Compound & Case & Theory & Remark & Result \\
\hline
clean TiN(100) surface & reaction MoO2Cl2 → MoO2Cl* + Cl* at a full inhibitor layer of isopropanol (bound by iPrOH → C3H7O* + ½ H2; 5.0 per nm²), supercell area of 1.78 nm² & r²SCAN+rVV10 & - & Bader partial charge on the reacting Mo atom in the transition-state structure 1.97 e; Bader partial charge on the reacting Cl atom in the transition-state structure -0.64 e \\
bare β-Mo2N(001) & reaction SiMe3(NMe2) → SiMe3* + NMe2* (SiMe3(NMe2) = (dimethylamino)trimethylsilane), supercell area of 1.44 nm² & r²SCAN+rVV10 & r2SCAN+rVV10's magnetism here may be an artefact; the slab has a lower form & Bader partial charge on the reacting Mo atom in the transition-state structure 1.01 e; Bader partial charge on the reacting Si atom in the transition-state structure 2.43 e; Bader partial charge on the reacting N atom in the transition-state structure -1.36 e \\
amorphous SiO$_{2}$ with 4.1 OH/nm² & reaction O-H* + MoCl5 → O-MoCl4* + HCl at a full inhibitor layer of (dimethylamino)dimethyl(octyl)silane (bound by SiMe2(nOct)(NMe2) + H* → SiC10H23* + C2H7N; 2.8 per nm²), less one molecule per cell,, supercell area of 1.45 nm² & r²SCAN+rVV10 & one patch of a glass that a learned potential made; the reference layer relaxed to a lower form; the slab has a lower form & Bader partial charge on the reacting Mo atom in the transition-state structure 2.23 e; Bader partial charge on the reacting Cl atom in the transition-state structure -0.55 e \\
AlN(0001) surface (3/4 ML NH$_{2}$ + 1/4 ML NH$_{3}$ atop Al) bearing N-MoO$_{2}$Br* formed from N-H* and MoO$_{2}$Br$_{2}$ with release of HBr & reaction MoO2Br* + H2 → MoHOBr(OH)*, supercell area of 1.00 nm² & r²SCAN+rVV10 & the polar slab has an unscreened field; the precursor's own reaction is doubtful; the reference surface relaxed to a lower form & Bader partial charge on the reacting Mo atom in the transition-state structure 2.35 e; Bader partial charge on the reacting O atom in the transition-state structure -1.05 e \\
clean (110) facet of Mo & reaction CH3O3S* → CH3O2S* + O* at a full inhibitor layer of methanesulfonic acid (bound by MeSO3H → CH3SO3* + ½ H2; 5.9 per nm²), supercell area of 1.54 nm² & r²SCAN+rVV10 & - & Bader partial charge on the reacting Mo atom in the transition-state structure 0.30 e; Bader partial charge on the reacting S atom in the transition-state structure 2.41 e; Bader partial charge on the reacting O atom in the transition-state structure -0.87 e \\
amorphous Ta2O5 with 4.7 OH per nm², carrying the product of O-H* + MoOCl4 → O-MoOCl3* + HCl & reaction MoOCl3* + H2 → MoHOCl2* + HCl, 1.27 nm² cell & r²SCAN+rVV10 & one patch of a glass that a learned potential made; the precursor's own reaction is doubtful; the slab has a lower form & Bader partial charge on the reacting Mo atom in the transition-state structure 2.49 e; Bader partial charge on the reacting Cl atom in the transition-state structure -0.60 e \\
bare Cu(110) & reaction MoCl5 → MoCl4* + Cl* at a full inhibitor layer of aniline (bound by aniline → C6H6N* + ½ H2; 3.7 per nm²), less one molecule per cell,, 1.08 nm² cell & r²SCAN+rVV10 & other bonds change too; the inhibitors move aside, over an unknown barrier & Bader partial charge on the reacting Mo atom in the transition-state structure 1.69 e; Bader partial charge on the reacting Cl atom in the transition-state structure -0.58 e \\
bare W(110) & reaction MoCl5 → MoCl4* + Cl* at a full inhibitor layer of acetone (bound by acetone → C3H5O* + ½ H2; 4.7 per nm²), less one molecule per cell,, 1.48 nm² cell & r²SCAN+rVV10 & the inhibitors move aside, over an unknown barrier & Bader partial charge on the reacting Mo atom in the transition-state structure 1.40 e; Bader partial charge on the reacting Cl atom in the transition-state structure -0.60 e \\
disordered RuO2 layer on Ru(0001), with 3.8 OH per nm² (a model of ruthenium's native oxide), carrying the product of O-H* + Mo(NMe2)4 → O-Mo(NMe2)3* + HNMe2 & reaction Mo(NMe2)3* + H2 → MoH(NMe2)2* + HNMe2, 1.57 nm² cell & r²SCAN+rVV10 & one patch of a glass that a learned potential made; the precursor's own reaction is doubtful & Bader partial charge on the reacting Mo atom in the transition-state structure 2.31 e; Bader partial charge on the reacting N atom in the transition-state structure -1.14 e \\
amorphous MoO3 with 4.1 OH per nm² (a model of molybdenum's native oxide) & reaction C4H12NOSi* + H* → C4H13NOSi at a full inhibitor layer of bis(dimethylamino)dimethylsilane (bound by SiMe2(NMe2)2 + H* → SiC4H12N* + C2H7N; 2.0 per nm²), 1.46 nm² cell & r²SCAN+rVV10 & one patch of a glass that a learned potential made & Bader partial charge on the reacting Mo atom in the transition-state structure 2.82 e; Bader partial charge on the reacting H atom in the transition-state structure 0.64 e \\
hydroxylated monoclinic ZrO2(-111), with 4.5 bridging OH per nm², carrying the product of O-H* + MoO2(acac)2 → O-MoO2(acac)* + Hacac & reaction MoO2(acac)* + H2 → MoHO(OH)(acac)*, supercell area of 1.33 nm² & r²SCAN+rVV10 & - & Bader partial charge on the reacting Mo atom in the transition-state structure 2.72 e; Bader partial charge on the reacting O atom in the transition-state structure -1.09 e \\
CoSi$_{2}$(111) terminating in a Si-Co-Si sandwich layer, without adsorbates & reaction MoO2Cl2 → MoO2Cl* + Cl* at a full inhibitor layer of (dimethylamino)trimethylsilane (bound by SiMe3(NMe2) → SiC5H14N* + H*; 2.7 per nm²), supercell area of 1.10 nm² & r²SCAN+rVV10 & the inhibitors move aside, over an unknown barrier & Bader partial charge on the reacting Mo atom in the transition-state structure 1.68 e; Bader partial charge on the reacting Cl atom in the transition-state structure -0.67 e \\